## CrZnSiO5 (space group P-1, #2)
r2SCAN+U results
remark: has imaginary modes; without LO-TO splitting
highest Γ-point phonon frequency: 977 cm⁻¹

## LaPtO3 (space group Pbcm)
DFT (r2SCAN) results
remark: without LO-TO splitting
highest Γ-point phonon frequency: 674 cm⁻¹

## monoclinic VLaO3
PBEsol+U results
remark: without LO-TO splitting
highest Γ-point phonon frequency: 670 cm⁻¹

## MgWO4 (space group Pbcn)
DFT (r2SCAN) results
remark: without LO-TO splitting
highest Γ-point phonon frequency: 945 cm⁻¹
expt.: MgWO4 (wolframite, P2/c): highest zone-centre phonon = 916.8 cm⁻¹ (highest Raman-active mode (Ag); infrared modes not listed, Raman spectroscopy)

## KSn2Cl5 (space group I4/mcm)
r2SCAN+rVV10 results
remark: without LO-TO splitting
highest Γ-point phonon frequency: 254 cm⁻¹

## SrK2P2O6 (space group C2/m, #12)
DFT (r2SCAN) results
remark: without LO-TO splitting
highest Γ-point phonon frequency: 1077 cm⁻¹

## GaMnCaSrO5 (space group C2, #5)
r2SCAN+U results
remark: without LO-TO splitting
highest Γ-point phonon frequency: 770 cm⁻¹

## GeAs4S8 (space group F-43m, #216)
DFT (r2SCAN) results
remark: without LO-TO splitting
highest Γ-point phonon frequency: 370 cm⁻¹